| compound | space group | case | method | (+1/0) level relative to the valence band maximum [eV] | shift per unit pressure of the (+1/0) defect level measured from the valence band edge, ET − EV [meV/GPa] | pressure coefficient of the (+1/0) transition level relative to the conduction band, as depth below the CBM [meV/GPa] |
|---|---|---|---|---|---|---|
| diamond-cubic Ge | Fd-3m | Ir on Ge's site, in its lowest form at each charge | DD-r²SCAN | 0.33 | -1 | 49 |